Task: estimate the G0W0@ωB97X-D3(BJ)//ωB97X-D3(BJ) result for gaseous SiCl2(NHMe2) (name: dichloro(dimethylamine)silicon).
Answer: negative of the energy of occupied level 1 relative to vacuum, counted from the highest, degenerate levels grouped 8.4 eV, negative of the energy of occupied level 2 relative to vacuum, counted from the highest, degenerate levels grouped 10.7 eV, negative of the energy of occupied level 3 relative to vacuum, counted from the highest, degenerate levels grouped 11.2 eV, negative of the energy of occupied level 4 relative to vacuum, counted from the highest, degenerate levels grouped 11.3 eV, negative of the energy of occupied level 5 relative to vacuum, counted from the highest, degenerate levels grouped 12.0 eV and negative of the energy of occupied level 6 relative to vacuum, counted from the highest, degenerate levels grouped 12.8 eV